Calculations on orthorhombic Hf1 O3 Zn1 [Amm2, orthorhombic] with hybrid DFT (HSE06) yield a ΔHf of -2.44 eV/atom. Calculations on rhombohedral Ag2 Ga2 S1 Se3 [R3m, rhombohedral] (at the lattice parameters of In2Ga2SSe3) with optB86b-vdW yield a near-Fermi-level density of states (DOS, window half-width ≈ 0.2 eV) of 0.721 states/eV per atom. Calculations on monoclinic Co2 Ni1 P6 Si3 [C2, monoclinic] with LAK (remark: doubtful: it includes the strain energy of another functional's geometry) yield a ΔHf of -0.14 eV/atom. With DFT (r2SCAN), we obtain for rhombohedral Cd4 Se2 Te3 Zn1 [R3m, rhombohedral] a ρ of 5.591 g/cm³, an average nearest-neighbour interatomic distance of 2.704 Å, a cell parameter a of 4.450 Å, a cell length c of 54.85 Å and an average distance from the Cd site to its 4 nearest neighbors of 2.759 Å.